DFT results

an isolated Mn adatom on single-layer WSe2 was studied in r²SCAN+rVV10, where its distance to the nearest Se atom (at the easiest hop's saddle) equals 2.74 Å, its height above the clean surface's outermost atom (at the easiest hop's saddle) equals 2.19 Å, its Bader charge (at the easiest hop's saddle) equals 0.47 e and its magnitude of its Hirshfeld spin moment (at the easiest hop's saddle) equals 5.23 μB.